First-principles data

- Cu2Ni7O9 (copper nickel oxide) in I4/mmm, No. 139: r²SCAN mean atomic volume 9.1 Å3/atom
- La2Mn2Co13Br2 in P321: r²SCAN (remark: the magnetic order is undecided) magnetization M 1.51 μ_B/atom